- O vacancy with added NH near the interface of nitrided SiO2 on the polar faces of 4H-SiC, 0.9 Å into the amorphous SiO2 from interface 1, the Si face, (0001), of 4H-SiC against nitrided SiO2: DFT (r2SCAN) (remark: one site in one model; the passivant doesn't stay bonded at the defect; includes a wider rearrangement of the stack; its rebonding leaves an atom further out short of a bond; the same calculation in HSE06 missed its lab check) (+2/0) charge transition level above the VBM of 4H-SiC 0.47 eV
- GeSe glass, reaction Ge-Se + HCl → Ge-Cl + H-Se of one molecule with one Ge-Se bond, at one 2.41 Å bond picked for a low transition state, with the attacked Ge bonded to 1 Se and 3 Ge, and the leaving Se to 2 Ge at an angle of 113° to the bond: transition-state theory on r2SCAN+rVV10 (remark: not checked against measurements; a learned potential made the glass; may be several orders of magnitude too high; the attacked bond doesn't fully break; no tunnelling or back reaction) base-10 logarithm of the unimolecular rate constant in s⁻¹ for reaction of the pre-reactive complex at 25 °C -0.8, log10 of the reaction rate per bond in s⁻¹ at 25 °C, in equilibrium with the gas at 1 bar -0.8
- InGaZnO₄ in the amorphous phase, In atom (neighbours O at 2.05, 2.12, 2.14, 2.28 and 2.36 Å; H at 1.99 Å; nearest metal Zn at 2.94 Å; 1.99 Å from the defect) at an O vacancy holding one H (charge 0; as H on metal; the missing O was bonded to 3 In and 1 Zn; nearest metals Zn at 1.8 Å, In at 2.2 Å, In at 2.4 Å, In at 2.4 Å and Ga at 3.7 Å): DFT (r2SCAN) (remark: not checked against measurements; a learned potential made the glass; it may ionize in a larger cell; this method's Ga and In couplings were 30 to 70% too small in two measured radicals; the isotropic part lacks core polarization; this form is never the stable one in HSE06) isotropic hyperfine interaction with the indium-115 nucleus 579 MHz, weakest principal hyperfine coupling to the indium-115 nucleus 558 MHz, second-strongest principal hyperfine coupling to the indium-115 nucleus 558 MHz, largest-magnitude principal value of the ¹¹⁵In hyperfine tensor 620 MHz
- surface reaction MoF₆_ad → MoF₅_ad + F_ad on Si-terminated MoSi₂(112) (tetragonal phase) in the presence of 6.5 coadsorbed Cl per nm², 1.24 nm² cell: RPBE//rev-vdW-DF2 (remark: the surface itself rearranges; the layer rearranges into a higher form than its reference, and a lower one may exist; may include a further rebuilding of the surface; the reactant is unbound in this method, so this means little) reaction barrier measured from the adsorbed reactant 0.13 eV
- unmodified iridium (111), ordered monolayer of the amine C12H27N (R-NH2 → RNH2*, R = dodecyl), 4.49 molecules per nm², 2 per cell: rev-vdW-DF2 (remark: not checked against measurements; a thicker slab probably binds a little more strongly) per-molecule reaction energy ΔE_r (from the uncoated surface and gaseous reactant, ΔE_r < 0 favorable) -2.01 eV, area-normalised energy of reaction between the uncoated substrate and the vapour (negative when exothermic) -9.0 eV/nm²
- product adduct in the gas-phase ligand-exchange reaction of W(CH₃)Cl₄ with Al(CH₃)₃ to give W(CH₃)₂Cl₃ and Al(CH₃)₂Cl, doublet: ωB97X-D3(BJ) relative entropy at 298 K and 1 bar (vs. separated reactants) -197.8 J/(mol K), internuclear distance R(Cl–Al) of the additional bond between the two reactant fragments 2.30 Å, order of the additional chlorine-aluminum bond between the two reacting species from Mayer analysis 0.63, overall charge on the first reactant's atoms by Hirshfeld (stockholder) partitioning 0.01 e, total spin population on the atoms of the first reactant 1.00
- layered hexagonal (held flat) Al0.67Sc0.33N with Si on 8.33% of the cation sites and C on 8.33% of the anion sites, stress-free, one quasi-random Al28Sc16Si4C4N44 cell: HSE06 on r2SCAN+rVV10 geometries (remark: not checked against measurements) ΔE_VBM with respect to the wurtzite phase (aligned at anion sites) 0.66 eV, conduction-band offset relative to the wurtzite phase, aligned at the anions -0.15 eV
- hafnium zirconate (HfZrO₄) (space group #7), Mg_Hf-V_O, on the O site with 2 Hf + 1 Zr neighbours at a mean 2.11 Å, net spin 0 μB at charge 0 and 1 μB at charge -1: HSE06 + one-dimensional multiphonon theory (remark: from an extrapolated curve; near or past the s-wave limit, so it only shows fast capture; such values missed their lab check badly, and real capture can be far faster) direct multiphonon electron capture cross-section at room temperature, charge state 0 3.1e-14 cm², direct multiphonon electron capture cross-section at 150 K, charge state 0 4.7e-14 cm², direct multiphonon electron capture cross-section at 450 K, charge state 0 2.4e-14 cm², nonradiative electron capture coefficient at room temperature, direct multiphonon emission, for a center initially in charge state 0 2.7e-07 cm³/s, thermal activation energy of σ_n near 300 K, electron capture at q = 0 -0.02 eV